Relaxed structures from a DFT study of GaAlAs2 (P-4m2) with Cd on 6.25% of the Ga sites (6.8×10²⁰ cm⁻³); ordered alloy, periodic array of neutral dopants, at the undoped r2SCAN lattice

They can include metastable forms, forms that only their symmetry keeps from distorting, and reference structures, such as a clean host or a free molecule. Many lattices were held, and may come from another functional.

A doped cell (16 Al, 32 As, 1 Cd and 15 Ga atoms), relaxed in r2SCAN on the undoped crystal's lattice:
64
Lattice="8.0284 8.0284 0 -8.0284 8.0284 0 0 8.0284 11.3381" pbc="T T T"
Cd 0 0 0
Ga -4.014 4.014 0
Ga 0 4.034 0.014
Ga 4.014 4.014 0
Ga 0 8.028 0
Ga 0 12.023 0.014
As -4.018 6.024 1.421
As 0 6.044 1.426
As 4.018 6.024 1.421
As -4.018 10.033 1.421
As 0 10.013 1.426
As 4.018 10.033 1.421
As 0 2.114 1.497
As 0 13.942 1.497
Al -2.011 6.027 2.832
Al 2.011 6.027 2.832
Al -2.011 10.03 2.832
Al 2.011 10.03 2.832
Al -6.023 10.061 2.849
Al 6.023 10.061 2.849
Al -2.006 14.025 2.849
Al 2.006 14.025 2.849
As -2.003 16.057 4.238
As 2.003 16.057 4.238
As -2.011 8.028 4.252
As 2.011 8.028 4.252
As -2.015 12.023 4.261
As 2.015 12.023 4.261
As -6.013 12.063 4.261
As 6.013 12.063 4.261
Ga 0 4.025 5.67
Ga 0 8.028 5.673
Ga -4.014 12.043 5.669
Ga 0 12.032 5.67
Ga 4.014 12.043 5.669
Ga -4.004 16.057 5.668
Ga 0 16.057 5.666
Ga 4.004 16.057 5.668
As 0 6.025 7.1
As -4.034 10.043 7.077
As 0 10.032 7.1
As 4.034 10.043 7.077
As -3.994 14.042 7.077
As 0 14.046 7.086
As 3.994 14.042 7.077
As 0 18.068 7.086
Al -2.032 10.034 8.489
Al 2.032 10.034 8.489
Al -2.002 14.046 8.506
Al 2.002 14.046 8.506
Al -5.996 14.051 8.489
Al 5.996 14.051 8.489
Al -2.002 18.068 8.506
Al 2.002 18.068 8.506
As -5.914 16.057 9.842
As 5.914 16.057 9.842
As -2.005 12.039 9.917
As 2.005 12.039 9.917
As -1.985 16.057 9.912
As 1.985 16.057 9.912
As -2.005 20.074 9.917
As 2.005 20.074 9.917
Ga -3.994 16.057 11.324
Ga 3.994 16.057 11.324
